{"compound": "bare Ru(0001) surface versus a methylated amorphous SiO2 surface used to model SiOCH, with 2.8 Si-CH3 and 1.4 OH per nm²", "system": "initial uptake of tricarbonyl(trimethylenemethane)ruthenium after the inhibitor benzaldehyde (100 Pa; a layer with a one-molecule gap in each cell wherever it stays), under 10 Pa of precursor", "method": "transition-state theory on optB88-vdW//r²SCAN+rVV10 (no better than guessing on published processes)", "remark": "r2SCAN+rVV10 missed its lab check on sticking probabilities; first steps on ideal surfaces, not a film's selectivity; one patch of a glass that a learned potential made; the slab may have a lower form; this approach missed its lab check on selectivity; uptake on Ru(0001) may be too high; uptake on SiOCH is rough", "log10 of the uptake rate ratio of Ru(0001) to SiOCH at 150 °C": 5.0}